Computed values

| compound | space group | case | method | result |
|---|---|---|---|---|
| tetragonal Fe4GaGeIr2 | P-4m2 | V_Fe^{0} center (site 1 of 3), 32-atom cell | PBEsol+DMFT | max. long-lived d moment (PM state) 2.554 μB; largest unscreened (instantaneous) d-shell local moment 2.768 μB |
| hexagonal CCr2N3W2 | P-6m2 | - | BEEF-vdW | electronic density of states near the Fermi level (within about 0.4 eV) 0.591 states/eV per atom |
| orthorhombic CsGaHg2Te4(001) | I222 | 9.4 Å film | HSEsol | electron affinity (EA) 3.45 eV |
| PtTe | P42/mmc | - | r²SCAN | electronic density of states near the Fermi level (within about 0.2 eV) 0.090 states/eV per atom |